Simulation summary

Compound & Case & Theory & Net spin on the atom (in its Voronoi cell) [electrons] \\
\hline
diamond cubic Si & N_Si-Al_Si pair, charge -1, spin 1/2, about Cs symmetry, nucleus: Si with 3 Si at 2.33 Å, with the most spin & PBEsol on HSE06 geometries & 0.396 \\